| crystal | system | method | remark | mean static electronic polarizability [Å³] |
|---|---|---|---|---|
| gaseous Ir(CO)(CNMe) | name: carbonyl(methyl isocyanide)iridium | ωB97M-V without VV10//ωB97X-D3(BJ) | not checked against measurements | 15.1 |